Calculated properties

When S on F's site in Sr3B6O11F2 (P21) (site 2a at 0.37 0.92 0.39) is calculated with r2SCAN with HSE06 band edges, the ZPL energy for electron capture by the 0 charge state is 4.34 eV, the relaxation energy E_rel (electron capture, initial charge 0) is 1.26 eV, the mean energy of the phonons coupled to electron capture by a center of charge 0 is 55 meV, the lower-bound estimate of the Huang–Rhys parameter S for electron trapping in charge state 0 is 22.7, the classical electron capture barrier for charge state 0 is 1.90 eV and the emission peak energy for radiative electron capture in charge state 0 is 3.09 eV. When the O_i defect in ordered Zr0.5Ti0.5O2 (P2/c) is calculated with HSE06, the transition level ε(+2/0) measured from the VBM is 1.04 eV, the transition level ε(+2/0) measured down from the CBM is 3.71 eV, the transition level ε(0/−2) measured from the VBM is 2.42 eV and the transition level ε(0/−2) measured down from the CBM is 2.32 eV.